Q: What does GGA-PBE give for a C dopant on a N site (C_N) in Ga4PN3 in P-43m, cubic (1 of 12 replaced)?
A: The calculated energy gap between occupied and unoccupied states is 0.000 eV.

Q: What does rVV10 give for a neutral Mo vacancy (V_Mo) in 3R-molybdenum(IV) telluride in R3m, rhombohedral (supercell of 36 atoms) (remark: doubtful: the moment doesn't fit the electron count, so bands are partly filled on this k-mesh)?
A: The calculated energy gap between occupied and unoccupied states is 0.000 eV.